Computed values

Zr2Si (space group I4/mcm), Pb substituting for Si, 1 in 8 / r²SCAN / a: 6.679 Å / c-axis length: 5.367 Å / ⟨dNN⟩ (dopant site, 10-fold coordination): 2.910 Å / volumetric strain based on volume per atom: 2.856 %